According to HSE06 (partly with r2SCAN force constants) + T-matrix and Boltzmann transport, the point defect B_P in zinc-blende GaP (space group F-43m) (1×10²⁰ cm⁻³ of defects in the -2 charge state, neglecting phonon-carrier scattering) (remark: the same calculation in r2SCAN missed its lab check on dopants that give free carriers; the defect's scattering is probably a little low) has a thermal conductivity (lattice part, 200 K) of 136 W/(m·K), a thermal conductivity (lattice part, 400 K) of 64.7 W/(m·K) and a thermal conductivity (lattice part, 600 K) of 41.3 W/(m·K).
At the r2SCAN + T-matrix and Boltzmann transport level, the point defect La_Si in 4H-SiC (4H phase, silicon k position, q = -1, 1×10²⁶ defects/m³, orientation-averaged, no scattering by free electrons or holes) (remark: this method missed its lab check on dopants that give free carriers; the defect's scattering is probably a little low) shows a thermal conductivity (lattice part, 200 K) of 173 W/(m·K), a thermal conductivity (lattice part, 400 K) of 105 W/(m·K) and a thermal conductivity (lattice part, 600 K) of 78.2 W/(m·K).
According to r2SCAN + T-matrix and Boltzmann transport, the point defect Fe_i in C (space group Fd-3m) (net charge +1, 1 unpaired e⁻, 1E20 defects/cc, free-carrier scattering omitted) (remark: this method missed its lab check on dopants that give free carriers; leaves out scattering by the defect's spin or reorientation) has a thermal conductivity (lattice part, 200 K) of 735 W/(m·K), a thermal conductivity (lattice part, 400 K) of 336 W/(m·K) and a thermal conductivity (lattice part, 600 K) of 297 W/(m·K).
According to PBEsol (partly with r2SCAN force constants) + T-matrix and Boltzmann transport, the point defect Ti_Al in wurtzite AlN (neutral spin-1/2 defects at 1×10²⁰ cm⁻³, direction-averaged) (remark: the same calculation in r2SCAN missed its lab check; leaves out scattering by the defect's spin or reorientation; the force constants are rough; sensitive to a small gap between the defect's levels) has a thermal conductivity (lattice part, 200 K) of 206 W/(m·K), a thermal conductivity (lattice part, 400 K) of 112 W/(m·K) and a thermal conductivity (lattice part, 600 K) of 78.8 W/(m·K).
According to HSE06 (partly with r2SCAN force constants) + T-matrix and Boltzmann transport, Se on As's site in zinc-blende GaAs (space group F-43m) (charge +1, no free-carrier scattering, 1e20 defects/cm³) (remark: the same calculation in r2SCAN missed its lab check on dopants that give free carriers; the defect's scattering is probably a little low) has a thermal conductivity (lattice part, 200 K) of 63.6 W/(m·K), a thermal conductivity (lattice part, 400 K) of 30.3 W/(m·K) and a thermal conductivity (lattice part, 600 K) of 19.4 W/(m·K).
According to HSE06 (partly with r2SCAN force constants) + T-matrix and Boltzmann transport, the point defect F_N in wurtzite InN (space group P6_3mc) (q = +2, defect density 1×10²⁰ cm⁻³, without phonon-carrier scattering, orientational average) (remark: the same calculation in r2SCAN missed its lab check on dopants that give free carriers; the defect's scattering is probably a little low) has a thermal conductivity (lattice part, 200 K) of 82.7 W/(m·K), a thermal conductivity (lattice part, 400 K) of 44.9 W/(m·K) and a thermal conductivity (lattice part, 600 K) of 31.9 W/(m·K).
At the HSE06 (partly with r2SCAN force constants) + T-matrix and Boltzmann transport level, the point defect Ru_B in cubic BAs (1×10²⁰ cm⁻³ of defects in the +1 charge state, neglecting phonon-carrier scattering) (remark: the same calculation in r2SCAN missed its lab check on dopants that give free carriers; from a small supercell, whose images affect the defect strongly) shows a thermal conductivity (lattice part, 200 K) of 201 W/(m·K), a thermal conductivity (lattice part, 400 K) of 137 W/(m·K) and a thermal conductivity (lattice part, 600 K) of 111 W/(m·K).
At the PBEsol (partly with r2SCAN force constants) + T-matrix and Boltzmann transport level, the point defect As_Sn in cassiterite (SnO2) (q = +1, defect density 1×10²⁰ cm⁻³, without phonon-carrier scattering, orientational average) (remark: the same calculation in r2SCAN missed its lab check on dopants that give free carriers; the defect's scattering is probably a little low) shows a thermal conductivity (lattice part, 200 K) of 51.3 W/(m·K), a thermal conductivity (lattice part, 400 K) of 24.2 W/(m·K) and a thermal conductivity (lattice part, 600 K) of 15.7 W/(m·K).
According to HSE06 (partly with r2SCAN force constants) + T-matrix and Boltzmann transport, a vacancy on the P sublattice of zinc-blende InP (space group F-43m) (1×10²⁰ cm⁻³ of defects in the +3 charge state, neglecting phonon-carrier scattering) (remark: the same calculation in r2SCAN missed its lab check on dopants that give free carriers; the defect's scattering is probably a little low; a lower structure may have been missed; this charge state may not be the stable one) has a thermal conductivity (lattice part, 200 K) of 22.6 W/(m·K), a thermal conductivity (lattice part, 400 K) of 14.0 W/(m·K) and a thermal conductivity (lattice part, 600 K) of 10.3 W/(m·K).
At the PBEsol (partly with r2SCAN force constants) + T-matrix and Boltzmann transport level, the point defect B_Hf in monoclinic HfO2 (defect charge -1, off-center B resembling an interstitial next to a vacancy, scattering by free carriers excluded, 1e20 defects per cm³, mean over crystal directions) (remark: the same calculation in r2SCAN missed its lab check on dopants that give free carriers; the defect's scattering is probably a little low; the host's anharmonic force constants fit less well than usual) shows a thermal conductivity (lattice part, 200 K) of 13.9 W/(m·K), a thermal conductivity (lattice part, 400 K) of 7.70 W/(m·K) and a thermal conductivity (lattice part, 600 K) of 5.52 W/(m·K).
According to HSE06 (partly with r2SCAN force constants) + T-matrix and Boltzmann transport, Sn on Mg's site in MgO (space group Fm-3m) (charge +2, no free-carrier scattering, 1e20 defects/cm³) (remark: the same calculation in r2SCAN missed its lab check on dopants that give free carriers; the defect's scattering is probably a little low) has a thermal conductivity (lattice part, 200 K) of 55.0 W/(m·K), a thermal conductivity (lattice part, 400 K) of 30.3 W/(m·K) and a thermal conductivity (lattice part, 600 K) of 20.4 W/(m·K).
According to PBEsol (partly with r2SCAN force constants) + T-matrix and Boltzmann transport, the point defect Ru_Si in zinc-blende Ge0.5Si0.5 (space group F-43m) (ordered host, 1×10²⁰ defects per cm³ in charge state 0) (remark: the same calculation in r2SCAN missed its lab check; from a small supercell, whose images affect the defect strongly; the real, disordered material conducts heat much less well) has a thermal conductivity (lattice part, 200 K) of 68.5 W/(m·K), a thermal conductivity (lattice part, 400 K) of 38.2 W/(m·K) and a thermal conductivity (lattice part, 600 K) of 27.6 W/(m·K).
According to r2SCAN + T-matrix and Boltzmann transport, the point defect H_i in beta-Si3N4 (q = -1, defect density 1×10²⁰ cm⁻³, without phonon-carrier scattering, orientational average) (remark: this method missed its lab check on dopants that give free carriers; the defect's scattering is probably a little low; this method makes the pure crystal's conductivity far too high) has a thermal conductivity (lattice part, 200 K) of 224 W/(m·K), a thermal conductivity (lattice part, 400 K) of 103 W/(m·K) and a thermal conductivity (lattice part, 600 K) of 67.3 W/(m·K).
At the PBEsol (partly with r2SCAN force constants) + T-matrix and Boltzmann transport level, the point defect B_Ga in β-Ga2O3 (space group C2/m) (neutral, B off-center at the tetrahedral Ga site, defect concentration 1 × 10²⁰ cm⁻³, directionally averaged) (remark: the same calculation in r2SCAN missed its lab check) shows a thermal conductivity (lattice part, 200 K) of 22.1 W/(m·K), a thermal conductivity (lattice part, 400 K) of 10.8 W/(m·K) and a thermal conductivity (lattice part, 600 K) of 7.25 W/(m·K).
According to HSE06 (partly with r2SCAN force constants) + T-matrix and Boltzmann transport, P on O's site in ZnInGaO4 (space group R3m) (ordered model, (3 Ga + 1 Zn)-coordinated O site, charge +1, P relaxed off the site, no free-carrier scattering, 1e20 defects/cm³, averaged over directions) (remark: the same calculation in r2SCAN missed its lab check on dopants that give free carriers; the defect's scattering is probably a little low; the real, disordered material conducts heat much less well) has a thermal conductivity (lattice part, 200 K) of 28.7 W/(m·K), a thermal conductivity (lattice part, 400 K) of 13.9 W/(m·K) and a thermal conductivity (lattice part, 600 K) of 9.35 W/(m·K).
At the r2SCAN + T-matrix and Boltzmann transport level, N on O's site in wurtzite ZnO (space group P63mc) (charge -1, no free-carrier scattering, 1e20 defects/cm³, averaged over directions) (remark: this method missed its lab check on dopants that give free carriers; the defect's scattering is probably a little low) shows a thermal conductivity (lattice part, 200 K) of 75.7 W/(m·K), a thermal conductivity (lattice part, 400 K) of 31.7 W/(m·K) and a thermal conductivity (lattice part, 600 K) of 19.2 W/(m·K).